formula  symmetry  system  method  density of electronic states g(E) within roughly 0.4 eV on either side of the Fermi level [states/eV per atom]
LaPd  No. 62  Zr at the La position, with 6.25% zirconium  r2SCAN meta-GGA  0.719